Computed values

Within r2SCAN meta-GGA, MgZr4Co5 [No. 123] (remark: doubtful) is found to have a density of states within about 0.2 eV of the Fermi energy of 0.503 states/eV per atom and a highest spin moment of any atom of 1.430 Bohr magnetons. Within DFT-LDA, MnCuZn6 [No. 123] is found to have a density of states within about 0.2 eV of the Fermi energy of 0.380 states/eV per atom, a spin polarization near E_F of -25.43 % and a highest spin moment of any atom of 2.717 Bohr magnetons. Within HSEsol, ScIr2Cd [No. 225] is found to have a density of states within about 0.2 eV of the Fermi energy of 0.360 states/eV per atom and an average band velocity magnitude at E_F of 8.712 10⁵ m/s. YFe2GeP [No. 107] (+2.4% uniaxial strain parallel to [110]) was studied in DFT-LDA, where its density of states within about 0.2 eV of the Fermi energy equals 0.540 states/eV per atom. HfCr2TiN2 [No. 6] (shear strain of +0.75% between the [100] and [010] directions) was studied in DFT (PBEsol), where its density of states within about 0.2 eV of the Fermi energy equals 0.687 states/eV per atom, its spin polarization near E_F equals -10.70 %, its highest spin moment of any atom equals 0.641 Bohr magnetons, its ΔE vs. the undeformed cell equals 0.254 meV/atom and its shear stress equals 0.965 GPa. Within HSEsol, NbS [No. 225] is found to have a density of states within about 0.2 eV of the Fermi energy of 0.784 states/eV per atom and an average band velocity magnitude at E_F of 8.061 10⁵ m/s. TiSTe [No. 156] was studied in DFT-LDA, where its density of states within about 0.2 eV of the Fermi energy equals 0.461 states/eV per atom. Within optB86b-vdW, Sr2PtCd [No. 160] is found to have a density of states within about 0.2 eV of the Fermi energy of 0.603 states/eV per atom. Within r2SCAN+rVV10, CoGaAl2 [No. 63] (biaxial ε_∥ = -2%, (010) plane) is found to have a density of states within about 0.2 eV of the Fermi energy of 0.323 states/eV per atom, a ΔE vs. the undeformed cell of 7.178 meV/atom and a mean in-plane normal stress in the tension-positive convention of -4.411 GPa. Within r2SCAN meta-GGA, NbCu [No. 129] is found to have a density of states within about 0.2 eV of the Fermi energy of 0.943 states/eV per atom and an average band velocity magnitude at E_F of 3.002 10⁵ m/s. Within DFT (PBEsol), VS [No. 62] (-1.6% uniaxial strain parallel to [100]) is found to have a density of states within about 0.2 eV of the Fermi energy of 0.890 states/eV per atom, a ΔE vs. the undeformed cell of 1.269 meV/atom and a longitudinal stress in uniaxial tension (+) or compression (−) of -1.955 GPa. Within HISS, Hf2ZrVN4 [Pmmm] (at 12 GPa) is found to have a density of states within about 0.2 eV of the Fermi energy of 0.185 states/eV per atom, a spin polarization near E_F of -4.73 % and a highest spin moment of any atom of 2.168 Bohr magnetons.